| Crystal | System | Functional | Remark | Result |
|---|---|---|---|---|
| amorphous SiO2 with 4.1 OH per nm² | reaction O-H* + CoCp(CO)2 → O-Co(CO)2* + CpH (CoCp(CO)2 = dicarbonyl(cyclopentadienyl)cobalt) at a full inhibitor layer of bis(dimethylamino)dimethylsilane (bound by SiMe2(NMe2)2 + H* → SiC4H12N* + C2H7N; 2.1 per nm²), 1.45 nm² cell, gas at 10 Pa | transition-state theory on r2SCAN+rVV10 | not checked against measurements; one patch of a glass that a learned potential made; the slab has a lower form; with estimated vibrations | log10 of the prefactor of the reaction from the adsorbed state in s⁻¹ (250 °C) 12.8; log10 of the rate constant of the reaction from the adsorbed state in s⁻¹ (250 °C) -8.3 |
| bare TiN(100) | reaction [C5H7O2]* + MoF6 → F* + [C5H7O2]MoF5* at a full inhibitor layer of acetylacetone (enol) (bound by Hacac → C5H7O2* + ½ H2; 3.4 per nm²), 1.78 nm² cell, gas at 10 Pa | transition-state theory on r2SCAN+rVV10 | not checked against measurements; each molecule is taken to wait as the bound ion; from a constrained structure, not a true saddle; its electronic state is in doubt; the adsorbed precursor is ionized, so this holds only at about one per cell; with estimated vibrations | log10 of the prefactor of the reaction from the adsorbed state in s⁻¹ (400 °C) 10.8; log10 of the rate constant of the reaction from the adsorbed state in s⁻¹ (400 °C) -10.3 |
| bare W(110) surface | reaction Hf(NMe2)4 → Hf(NMe2)3* + NMe2* (Hf(NMe2)4 = tetrakis(dimethylamido)hafnium) at a full inhibitor layer of butyltrihydroxysilane (bound by Si(nBu)(OH)3 → SiC4H11O3* + ½ H2; 5.4 per nm²), less one molecule per cell,, 10 Pa gas pressure, 1.48 nm² cell | transition-state theory on r2SCAN+rVV10 | not checked against measurements; from a constrained structure, not a true saddle; the inhibitors move aside, over an unknown barrier; the reference layer relaxed to a lower form; with estimated vibrations | log10 of the prefactor of the reaction from the adsorbed state in s⁻¹ (250 °C) 8.2; log10 of the rate constant of the reaction from the adsorbed state in s⁻¹ (250 °C) -40.8 |
| bare Cu(111) surface | reaction HfCl4 → HfCl3* + Cl* at a full inhibitor layer of hexafluoroacetylacetone (enol) (bound by Hhfac → C5HO2F6* + ½ H2; 2.7 per nm²), 10 Pa gas pressure, 1.48 nm² cell | transition-state theory on r2SCAN+rVV10 | not checked against measurements; from a constrained structure, not a true saddle; the inhibitors move aside, over an unknown barrier; the top may be a constrained point on the way into the layer; with estimated vibrations | log10 of the prefactor of the reaction from the adsorbed state in s⁻¹ (250 °C) 13.1; log10 of the rate constant of the reaction from the adsorbed state in s⁻¹ (250 °C) 7.0 |
| amorphous HfO2 with 6.7 OH/nm² | reaction HfCl4 → HfCl3* + Cl* at a full inhibitor layer of methanethiol (bound by MeSH + OH* → CH3S* + H2O; 3.3 per nm²), 10 Pa gas pressure, 1.19 nm² cell | transition-state theory on r2SCAN+rVV10 | not checked against measurements; from a constrained structure, not a true saddle; one patch of a glass that a learned potential made; the constraint may raise the top; with estimated vibrations | log10 of the prefactor of the reaction from the adsorbed state in s⁻¹ (250 °C) 12.2; log10 of the rate constant of the reaction from the adsorbed state in s⁻¹ (250 °C) 4.1 |
| bare Ru(0001) surface | reaction [C4H9S]* + AlH3(NMe3) → H* + [C4H9S]AlH2(NMe3) (AlH3(NMe3) = trihydrido(trimethylamine)aluminium) at a full inhibitor layer of butanethiol (bound by BuSH → C4H9S* + ½ H2; 5.7 per nm²), 10 Pa gas pressure, 1.57 nm² cell | transition-state theory on r2SCAN+rVV10 | not checked against measurements; from a constrained structure, not a true saddle; other bonds change too; the top may be a constrained point on the way into the layer; with estimated vibrations | log10 of the prefactor of the reaction from the adsorbed state in s⁻¹ (250 °C) 12.1; log10 of the rate constant of the reaction from the adsorbed state in s⁻¹ (250 °C) -10.0 |